PBEsol on HSE06 geometries predicts that Be on Si's site in diamond cubic Si in Fd-3m (charge -1, spin 1/2, about C3v symmetry, nucleus: Si with 4 Si at 2.36 to 2.38 Å, 5.77 Å from the atom with the most spin, mean of 3 alike) (remark: probably depends on the cell's size; the isotropic part lacks core polarization) has an isotropic HFCC of ²⁹Si of -8.48 MHz and an anisotropic HF interaction constant b for ²⁹Si (defined by A∥ = a + 2b) of -3.79 MHz.